r²SCAN on r²SCAN+rVV10 geometries predicts that a slab model of the orthorhombic Pca21 HfO2 (100) surface (free-standing, 6 cation layers) (polar axis c, 1×2 cell, bare, doped with 2 N for O and 1 O vacancy per 51 Å² cell, dopants in the middle layers) (remark: not checked against measurements; the doped film is only metastable) has a nitrogen doping energy ΔE for film + NH3 → doped film + H2O of 3.422 eV per N and a vacuum-level step change abs(ΔE_vac(doped) − ΔE_vac(undoped)) of 0.16 eV.